{"compound": "HfZrC", "space_group": "C2/m", "method": "r2SCAN", "density [g/cc]": 9.27, "E_hull (compound itself excluded from the hull) [meV/atom]": 43, "density of states at the Fermi level [per eV per atom]": 0.58}
{"compound": "In2 Sn1 Te1", "space_group": "I-42d", "method": "r2SCAN", "density [g/cc]": 5.41, "E_hull (compound itself excluded from the hull) [meV/atom]": 3, "cohesion energy [eV per atom]": 2.82, "density of states at the Fermi level [per eV per atom]": 0.00}
{"compound": "rhombohedral bismuth telluride", "method": "r²SCAN+rVV10", "density [g/cc]": 7.59, "cohesion energy [eV per atom]": 2.79, "experiment": "density 7.7 g/cm³ (rhombohedral, 293 K), cohesive energy 2.34 eV per atom (heats of formation)"}
{"compound": "olivine-type lithium magnesium phosphate", "method": "r²SCAN+rVV10", "density [g/cc]": 3.04, "E_hull (compound itself excluded from the hull) [meV/atom]": -24, "cohesion energy [eV per atom]": 5.44}
{"compound": "perovskite cadmium metastannate", "method": "r2SCAN", "density [g/cc]": 7.65, "E_hull (compound itself excluded from the hull) [meV/atom]": 9, "cohesion energy [eV per atom]": 4.21, "experiment": "density 7.615 g/cm³ (perovskite type, X-ray cell volume)"}
{"compound": "indium telluride chloride", "space_group": "P2_1/c", "method": "r²SCAN+rVV10", "density [g/cc]": 4.98, "E_hull (compound itself excluded from the hull) [meV/atom]": 1, "cohesion energy [eV per atom]": 3.04}
{"compound": "Mg1 Mn3 Ni1 O8", "space_group": "R-3m", "method": "r²SCAN+U", "density [g/cc]": 4.47, "E_hull (compound itself excluded from the hull) [meV/atom]": 43}
{"compound": "Hf4 Ni1 Rh1", "space_group": "F-43m", "method": "r2SCAN", "density [g/cc]": 13.04, "E_hull (compound itself excluded from the hull) [meV/atom]": -2, "cohesion energy [eV per atom]": 6.41, "density of states at the Fermi level [per eV per atom]": 0.99}
{"compound": "Bi2Ge2Se5", "space_group": "P-3m1", "method": "r²SCAN+rVV10", "density [g/cc]": 6.83, "E_hull (compound itself excluded from the hull) [meV/atom]": 41, "cohesion energy [eV per atom]": 3.28}
{"compound": "Ca1 In1 Pt1", "space_group": "Pnma", "method": "r2SCAN", "density [g/cc]": 8.67, "E_hull (compound itself excluded from the hull) [meV/atom]": -29, "cohesion energy [eV per atom]": 4.33, "density of states at the Fermi level [per eV per atom]": 0.42}
{"compound": "C15 YPt2", "method": "r2SCAN", "density [g/cc]": 14.23, "E_hull (compound itself excluded from the hull) [meV/atom]": 45, "cohesion energy [eV per atom]": 6.33, "density of states at the Fermi level [per eV per atom]": 0.45}
{"compound": "Ba1 Cu1 Te3 Y1", "space_group": "Cmcm", "method": "r²SCAN+rVV10", "density [g/cc]": 6.03, "E_hull (compound itself excluded from the hull) [meV/atom]": -35, "cohesion energy [eV per atom]": 4.52}